Simulation summary

* product complex of the gas-phase ligand exchange Co(Me-amd)2 + AlCl3 → Co(Me-amd)Cl + Al(Me-amd)Cl2, quartet; Me-amd: N,N'-dimethylacetamidinate: ωB97X-D3(BJ) integrated spin density on the atoms of reactant 1 2.82